1. C14H12N4 (space group P-1): r²SCAN+rVV10 shifted to the HSE06 gap direct absorption onset at α = 1 μm⁻¹ 3.51 eV, theoretical absorption onset energy minus bandgap 0.01 eV, direct absorption onset at α = 10 μm⁻¹ 3.64 eV, direct-transition absorption coefficient α(589 nm) 0.00 per μm, η_max of an ideal 0.5 μm thick solar cell (direct transitions only) 1.2 %
2. Ca2CoNpO6 (space group P2_1/c): r²SCAN+U shifted to the HSE06 gap direct absorption onset at α = 1 μm⁻¹ 3.48 eV, theoretical absorption onset energy minus bandgap 0.39 eV, direct absorption onset at α = 10 μm⁻¹ 3.58 eV, direct-transition absorption coefficient α(589 nm) 0.00 per μm, η_max of an ideal 0.5 μm thick solar cell (direct transitions only) 1.4 %
3. Ra3Ta2O8 (space group R-3m): r²SCAN shifted to the HSE06 gap direct absorption onset at α = 1 μm⁻¹ 6.00 eV, theoretical absorption onset energy minus bandgap 0.30 eV, direct absorption onset at α = 10 μm⁻¹ 6.83 eV, direct-transition absorption coefficient α(589 nm) 0.00 per μm, η_max of an ideal 0.5 μm thick solar cell (direct transitions only) 0.0 %
4. KLiZnSe2 (space group I-4m2): r²SCAN shifted to the HSE06 gap direct absorption onset at α = 1 μm⁻¹ 2.96 eV, theoretical absorption onset energy minus bandgap 0.09 eV, direct absorption onset at α = 10 μm⁻¹ 3.75 eV, direct-transition absorption coefficient α(589 nm) 0.00 per μm, η_max of an ideal 0.5 μm thick solar cell (direct transitions only) 4.9 %